Simulation summary

CaLa₅Sn₃ intermetallic [P6₃/mcm]; r²SCAN; magnetic moment per atom: 0.38 μ_B/atom
MgIr₂Al intermetallic [Fm3̄m]; r²SCAN; atomic volume: 13.9 Å3/atom
Cs3Sb2I9 [P-3m1]; HSE06; calculated band-gap energy: 1.84 eV; vs experiment: band gap 2.05 eV (layered perovskite)
sodium thallium selenide (NaTl₃Se₄) [P4/mcc]; r²SCAN; ΔEf: -0.52 eV atom⁻¹
TiTaN3 [Pnma]; HSE06; magnetic moment per atom: 0.00 μ_B/atom
TlAsO₂ [Cc], (010) slab; r²SCAN; surface formation energy: 0.14 J/m²
SiSe₂ (silicon diselenide) [Ibam]; HSE06+D3; magnetic moment per atom: 0.00 μ_B/atom
DyPdAl intermetallic [Pnma], hydrogen interstitial; r²SCAN (remark: 4f moments left out); Eb of one added H atom: 0.17 eV; lattice volume expansion due to a single hydrogen interstitial: 2.8 Å3; Δμ_tot of the cell upon incorporation of a single H atom: 0.00 μB